Calculated properties

rev-vdW-DF2//r2SCAN+rVV10 gives the ligand transfer F* + Ga(CH3)3 → CH3* + GaF(CH3)2, which hands CH3 to a top Zr atom (originally bonded to 5 F and 3 O) on F-terminated m-ZrO$_{2}$($\bar{1}$11) (18.0 F nm⁻²) (1.33 nm² cell) (remark: not checked against measurements; the starting site has a lower form; the surface is metastable, as it has a lower form) a ΔE of the deepest bound state found vs. the separated reactants of -0.75 eV and a ΔE$_{r}$ from the lowest-energy bound state found to the separated products of 1.69 eV.
rev-vdW-DF2//r2SCAN+rVV10 predicts that the ligand transfer F* + B(CH3)3 → CH3* + BF(CH3)2, which hands CH3 to a top Zn atom (originally bonded to 4 F and 1 O) on fluorinated hexagonal wurtzite (P6_3mc) ZnO(10$\bar{1}$0) with 11.9 F/nm² (1.34 nm² cell) (remark: not checked against measurements; the surface is metastable, as it has a lower form) has a ΔE of the deepest bound state found vs. the separated reactants of -0.61 eV and a ΔE$_{r}$ from the lowest-energy bound state found to the separated products of 0.49 eV.
RPBE//r2SCAN+rVV10 gives the ligand transfer F* + Zn(CH3)2 → CH3* + ZnF(CH3), which hands CH3 to a top Al atom (originally bonded to 6 F) on α-AlF3(01-12) at its sixfold site (1.92 nm² cell) (remark: not checked against measurements) a ΔE of the deepest bound state found vs. the separated reactants of -0.37 eV and a ΔE$_{r}$ from the lowest-energy bound state found to the separated products of 1.30 eV.
HSE06-D3(BJ)//r2SCAN+rVV10 gives the ligand transfer F* + BBr3 → Br* + BFBr2, which hands Br to a top Zn atom (originally bonded to 5 F) on ZnF$_{2}$(110) facet (1.65 nm² cell) (remark: not checked against measurements) a ΔE of the deepest bound state found vs. the separated reactants of -2.08 eV.
HSE06-D3(BJ)//r2SCAN+rVV10 predicts that the ligand transfer F* + TiCl4 → Cl* + TiFCl3, which hands Cl to a top Ga atom (originally bonded to 5 F) on GaF$_{3}$(01$\bar{1}$2) (5-fold-coordinated site) (2.01 nm² cell) (remark: not checked against measurements) has a ΔE of the deepest bound state found vs. the separated reactants of -1.90 eV.
rev-vdW-DF2//r2SCAN+rVV10 gives the ligand transfer F* + Sn(CH3)4 → CH3* + SnF(CH3)3, which hands CH3 to a top Hf atom (originally bonded to 6 F) on HfF$_{4}$(100) facet (1.52 nm² cell) (remark: not checked against measurements) a ΔE of the deepest bound state found vs. the separated reactants of -0.50 eV and a ΔE$_{r}$ from the lowest-energy bound state found to the separated products of 1.68 eV.
rev-vdW-DF2//r2SCAN+rVV10 predicts that the ligand transfer F* + GaCl3 → Cl* + GaFCl2, which hands Cl to a top Sc atom (originally bonded to 5 F) on ScF$_{3}$(100) (5-fold-coordinated site) (1.62 nm² cell) (remark: not checked against measurements) has a ΔE of the deepest bound state found vs. the separated reactants of -1.86 eV and a ΔE$_{r}$ from the lowest-energy bound state found to the separated products of 2.33 eV.
r2SCAN+rVV10 predicts that the ligand transfer F* + HBr → Br* + HF, which hands Br to a top In atom (originally bonded to 6 F) on InF$_{3}$(01$\bar{1}$2) facet (1.17 nm² cell) (remark: not checked against measurements) has a ΔE of the deepest bound state found vs. the separated reactants of -1.67 eV and a ΔE$_{r}$ from the lowest-energy bound state found to the separated products of 1.18 eV.
rev-vdW-DF2//r2SCAN+rVV10 predicts that the ligand transfer F* + SiCl2(CH3)2 → Cl* + SiFCl(CH3)2, which hands Cl to a top Al atom (originally bonded to 2 O and 2 F) on amorphous Al2O3 with 7.2 F per nm² (1.11 nm² cell) (remark: not checked against measurements; one patch of a glass that a learned potential made; the surface is metastable, as it has a lower form) has a ΔE of the deepest bound state found vs. the separated reactants of -1.10 eV and a ΔE$_{r}$ from the lowest-energy bound state found to the separated products of 0.92 eV.
r2SCAN+rVV10 predicts that the ligand transfer F* + AlCl(CH3)2 → Cl* + AlF(CH3)2, which hands Cl to a top Cd atom (originally bonded to 7 F) on CdF2(111) (1.50 nm² cell) (remark: not checked against measurements) has a ΔE of the deepest bound state found vs. the separated reactants of -3.02 eV and a ΔE$_{r}$ from the lowest-energy bound state found to the separated products of 2.04 eV.
HSE06-D3(BJ)//r2SCAN+rVV10 predicts that the ligand transfer F* + SiHCl3 → Cl* + SiHFCl2, which hands Cl to a top La atom (originally bonded to 9 F) on LaF3(0001) (1.33 nm² cell) (remark: not checked against measurements) has a ΔE of the deepest bound state found vs. the separated reactants of -1.46 eV.
HSE06-D3(BJ)//r2SCAN+rVV10 predicts that the ligand transfer F* + Al(C2H5)3 → C2H5* + AlF(C2H5)2, which hands C2H5 to a top Ga atom (originally bonded to 3 F and 2 O) on fluorinated β-Ga$_{2}$O$_{3}$(010), θ(F) = 11.6 nm⁻² (1.37 nm² cell) (remark: not checked against measurements; the surface is metastable, as it has a lower form) has a ΔE of the deepest bound state found vs. the separated reactants of -3.57 eV and a ΔE$_{r}$ from the lowest-energy bound state found to the separated products of 2.13 eV.